First-principles data

Crystal  Space group  Case  Functional  Remark  net reaction energy per atom removed [eV]
bulk solid Y<sub>2</sub>O<sub>3</sub>  Ia-3  etch reaction 1/2 Y2O3(s) + 3 CH3OH(g) → Y(OCH3)3(g) + 1.5 H2O(g)  ωB97M-V//r2SCAN+rVV10  only r2SCAN+rVV10 has a lab check's verdict  2.96
CuCl surface with (110) orientation  -  reaction Cu* + Cl* + HI(g) → Cu vacancy + CuI(g) + HCl(g) at a top Cu atom (originally bonded to 3 Cl), 1.60 nm² cell  rev-vdW-DF2//r2SCAN+rVV10  r2SCAN+rVV10 missed its lab check on which materials etch; the whole slab distorted, so it may not be the real surface  2.14